Simulation summary

Q: What does hybrid DFT (HSE06) give for Ge2Sn3SiC6 (P1) (remark: doubtful: it includes the strain energy of another functional's geometry)?
A: The enthalpy of mixing ΔH$_{mix}$ from the Cm end members GeSi$_2$C$_3$ and GeSn$_2$C$_3$ is 93.25 meV atom⁻¹.